DFT results

HSE06+D3 run on CaPS3 (#148), +3% uniaxial deformation along [1-100] finished: calculated E_g^dir = 3.903 eV, E_strain = 3.774 meV atom⁻¹, uniaxial tensile stress (negative in compression) = 1.714 GPa
r2SCAN meta-GGA run on InAl5As3P3 (#156) finished: calculated E_g^dir = 1.747 eV